We ran PBEsol on La2Pt3NiGa4 in P-4m2, #115 and found that its density of states within about 0.4 eV of the Fermi level is 0.696 states/eV per atom.
We ran HISS on Ir2CoNiAl4 in P4/mmm, #123 and found that its density of states within about 0.4 eV of the Fermi level is 0.194 states/eV per atom, its spin polarisation near the Fermi level is 24.22 % and its largest spin moment on one atom is 1.487 μB.
We ran HSE06 on IrCo2Cu2Al5 in C2/m and found that its density of states within about 0.4 eV of the Fermi level is 0.315 states/eV per atom.
We ran HSE06 on Sr2NiGe2 in C2/m, #12 and found that its density of states within about 0.4 eV of the Fermi level is 0.475 states/eV per atom.
We ran r²SCAN on V8GaC4 in P-1 and found that its density of states within about 0.4 eV of the Fermi level is 0.645 states/eV per atom.
When the V_{Nb}^× defect in NbZn2Al in P4/mmm, #123 (32-atom cell) is calculated with r²SCAN, the density of states within about 0.4 eV of the Fermi level is 0.220 states/eV per atom.
We ran r²SCAN on Pt4PdCu4 in I4/mmm, #139 and found that its density of states within about 0.4 eV of the Fermi level is 0.745 states/eV per atom.
When MgNi2AuN in P4/mmm, #123 is calculated with HSE06, the density of states within about 0.4 eV of the Fermi level is 0.357 states/eV per atom, the shear modulus (Hill average) is 63.66 GPa, the Young's modulus (Hill average) is 168.7 GPa, the elastic constant C11 is 271.8 GPa, the elastic constant C12 is 140.9 GPa and the elastic constant C13 is 85.44 GPa.